Simulation summary

Task: estimate the PBEsol+DMFT result for Ag5NiSn2 [R3m].
Answer: largest persistent d-electron local moment in the paramagnet 0.105 μB, maximum instantaneous local moment of a d shell 0.943 μB and quasiparticle mass renormalization 1.212